Simulation summary

Sc2ZrIr in Cmcm by DFT (r2SCAN) => absorption of a small sphere in water (400 to 700 nm) 17 μm²/μm³, absorption of a small sphere in water (700 to 1350 nm) 5.3 μm²/μm³
GaSbO3 in R-3 by r2SCAN+rVV10 => quadrupole coupling size (Sb) 465 MHz, highest NQR line (Sb) 140 MHz, field gradient Vzz (O) 8.70 ×10²¹ V/m², field gradient's asymmetry (O) 0.91, quadrupole coupling size (O) 5.39 MHz, highest NQR line (O) 1.45 MHz
C15H16N2 in P-1 by r2SCAN+SOC => valence spin splitting 0.00 meV, valence spin splitting coefficient α 0.00 eV Å, conduction spin splitting 0.00 meV, conduction spin splitting coefficient α 0.00 eV Å
Hf$_3$Ni$_4$Bi$_2$Sb$_2$ in #121 by DFT (r2SCAN) => hole mass (in the ab plane) 0.38 m_e, hole mass (along c) 46 m_e
Ca2Mg3Zn4 in Cmce by DFT (r2SCAN) => states at the Fermi level 0.44 per eV per atom
K$_2$BaCeS$_4$ in #74 by r2SCAN+rVV10 => hole mass (along b) 1.1 m_e, hole mass (along a) 1.4 m_e, hole mass (along c) 1.4 m_e
Sr$_4$SiAs$_4$ in #137 by r2SCAN+rVV10 => mean Bader charge (Sr) 1.43 e, mean Bader charge (Si) 0.87 e, mean Bader charge (As) -1.64 e
C$_{12}$H$_{15}$N$_3$O$_4$ in #1 by r2SCAN+rVV10 => mean Bader basin volume (C) 8.5 Å³, mean Bader basin volume (H) 5.2 Å³, mean Bader basin volume (O) 15.9 Å³, mean Bader basin volume (N) 13.8 Å³
Cu$_2$Au$_6$Al in #12 by DFT (r2SCAN) => quadrupole coupling size (Al) 5.04 MHz, highest NQR line (Al) 1.40 MHz
LaAg6Zn6 in Immm by DFT (r2SCAN) => plasma frequency 4.85 eV, rms Fermi velocity 6.20 ×10⁵ m/s, resistivity times mean free path 14.2 ×10⁻¹⁶ Ω m², lowest plasma frequency 4.76 eV, highest plasma frequency 4.94 eV, resistivity times mean free path along best axis 13.8 ×10⁻¹⁶ Ω m²
CuAu$_3$Ge in #11 by DFT (r2SCAN) => quadrupole coupling size (Ge) 15.2 MHz, highest NQR line (Ge) 2.43 MHz
BaPd$_2$In in #194 by DFT (r2SCAN) => states at the Fermi level 0.51 per eV per atom
Ra$_3$SrBi$_2$O$_9$ in #164 by DFT (r2SCAN) => formation energy -2.1 eV/atom
SrCo$_2$GaN in #63 by DFT (r2SCAN) => states at the Fermi level 0.58 per eV per atom
YRh$_4$Si$_2$ in #62 by DFT (r2SCAN) => field gradient Vzz (Y) 1.84 ×10²¹ V/m², field gradient's asymmetry (Y) 0.43
Ti$_6$InSi in #187 by DFT (r2SCAN) => states at the Fermi level per eV per atom of its element (Ti 3d) 0.72, states at the Fermi level per eV per atom of its element (In 5s) 0.006, states at the Fermi level per eV per atom of its element (In 5p) 0.29, states at the Fermi level per eV per atom of its element (Si 3p) 0.19